{"formula": "scheelite-type KTcO4", "sg": "I41/a", "case": "+1.6% biaxial strain in the (001) plane", "xc": "rSCAN", "electron effective mass [m_0]": 2.72}
{"formula": "Pb2LaTaO6", "sg": "C2/m", "xc": "DFT (r2SCAN)", "E_f [eV atom⁻¹]": -2.56}